{"compound": "gas-phase metathesis reaction Pt(C5H7O2)2 + BCl₃ ⟶ Pt(C5H7O2)Cl + BCl₂OC(CH₃)(CHC(CH₃)(O))", "system": "acac: acetylacetonate", "method": "ωB97X-D3(BJ)", "r(Pt–Cl) for the bond formed in the first product [Å]": 2.22, "Mayer bond order (MBO) of the newly formed Pt–Cl bond in the first product": 0.96, "Hirshfeld atomic charge of platinum in product 1 [e]": 0.23, "d(B–O) of the new bond in the second product [Å]": 1.50, "Mayer's bond order for the new boron-oxygen bond in the second-listed product": 1.82, "Hirshfeld charge at the B center of the second product [e]": 0.14}
{"compound": "reactant complex (RC) for the abstraction PtCl₂(CO)₂(g) + GeH₃(g) → PtCl(CO)₂(g) + GeH₃Cl(g)", "system": "2S+1 = 2", "method": "ωB97X-D3(BJ)", "platinum–chlorine distance for the bond that the reaction cleaves [Å]": 2.30, "MBO of the Pt–Cl bond that breaks in the reaction": 0.77, "Ge–Cl distance (bond formed in the reaction) [Å]": 3.13, "MBO(Ge–Cl) for the bond formed during the reaction": 0.11}